Computed values

Calculations on the recoil ejection of SO2 from the surface of monolayer of MoS2, then modified (S replaced by 2 O: 2.9 per nm²) (kick along the outward normal to the group SO2 as a whole with ligands that it shared with its neighbours, which has 1 S-O and 1 O-Mo bonds to the surface and whose S lies 0.87 Å below the highest atom, 1.40 nm² cell at 0 K, one trajectory after a recoil of 2.577 eV) with r²SCAN molecular dynamics (remark: may be off, as the trajectory didn't conserve energy well) yield a net rise of the SO2 over the first 20.04 fs of 0.520 Å, a net rise of the SO2 over the first 44.04 fs of 1.01 Å, a net rise of the SO2 over the first 80.04 fs of 1.52 Å, a net rise of the SO2 over the first 266.04 fs of 2.01 Å, a net rise of the SO2 over the first 401.03 fs of 2.50 Å and a net rise of the SO2 over the first 452.03 fs of 3.02 Å.